optB88-vdW predicts that the orthorhombic Sn2Au3Mg8(010) surface (space group Cmmm) (20.5 Å slab) (remark: doubtful: it includes the strain energy of another functional's geometry) has a surface energy of 0.8 J/m².
r2SCAN+rVV10 predicts that arsenic replacing germanium (As_Ge) in spinel Ni2GeO4 (1-in-4 replacement) has a calculated widest gap near the Fermi level of 0.887 eV and a calculated gap between filled and empty levels of 0.000 eV.
r2SCAN+rVV10 gives monoclinic TiPbO3 (space group C2/m) a formation energy of -2.5 eV per atom. Measurements on TiPbO3 (macedonite, P4mm) find a formation enthalpy of -2.4847 eV/atom (298.15 K).
r2SCAN meta-GGA predicts that monoclinic Mg2Ba3As4 (space group C2/m) has a mean distance from Ba to its 6 nearest neighbours of 3.408 Å.
DFT (PBEsol) predicts that the (110) surface of TiTa4Mn5 (space group P4/mmm) (4.3 Å film) has a magnetic moment of 0.5 μB per atom.
r2SCAN meta-GGA predicts that a neutral ruthenium-on-gallium antisite defect (Ru_Ga) in cubic GaNiRuMn (space group F-43m) (vs. pure elements, 32 atoms/cell) has a formation energy of 2.2 eV.
PET-OMat-S (machine-learned potential) gives the (010) surface of Sr3Al2Si2 (space group Immm) (4.8 Å film) a surface energy of 0.6 J/m².
DFT (PBEsol) predicts that monoclinic InCsBr2 (space group C2/c) has an electron effective mass of 0.57 electron masses.
r2SCAN meta-GGA gives Ag3BiTe4 (space group Pmn21) a volume of 34 Å³ per atom.
DFT (PBEsol) predicts that As substituting for P in a sheet of NaAlP2Se6 (7.14% As) has an ionization energy of 6.1 eV.
r2SCAN+D3(BJ) gives orthorhombic Ga4InAs4Sb (space group Imm2) a volume of 25 Å³ per atom.
HISS predicts that Ta substituting for Hf (15-fold site) in Hf5Ge3 (space group P63/mcm) (1 in 20) has a density of states within about 0.4 eV of the Fermi level of 0.390 states/eV per atom.
DFT (PBEsol) gives I substituting for Te in Nb3AsTe3 (space group P63/m) (1 in 18) a substitution energy of 0.3 eV.
AM05 gives a neutral fluorine vacancy (V_F) (site 3 of 3) in triclinic GaPdF6 (space group P-1) (vs. pure elements, 32 atoms/cell) (remark: doubtful: it includes the strain energy of another functional's geometry) a formation energy of 2.2 eV.
HSE06 hybrid DFT predicts that orthorhombic In3Hf5 (space group Cmmm) has a density of states within about 0.4 eV of the Fermi level of 0.594 states/eV per atom.
HSE06+D3(BJ) gives PbCdBr2I2 (space group C2/m) a calculated widest gap near the Fermi level of 3.360 eV and a calculated gap between filled and empty levels of 3.360 eV.